Simulation summary

| Compound | Symmetry | Case | Method | Remark | Result |
|---|---|---|---|---|---|
| S6 Sn2 Ti1 | P-3m1, No. 164 | ε_biax = +2.4% in the (0001) plane, all other strains zero | PBE+D3(BJ) | doubtful | hole effective mass (harmonic mean over directions) 0.957 m0 |
| GeHfO4 | P-421m | - | DFT-PBEsol | - | hole effective mass (harmonic mean over directions) 1.904 m0; Hill shear modulus 115.7 GPa; E_Hill 296.0 GPa; single-crystal elastic constant C11 288.8 GPa; single-crystal elastic constant C12 181.5 GPa |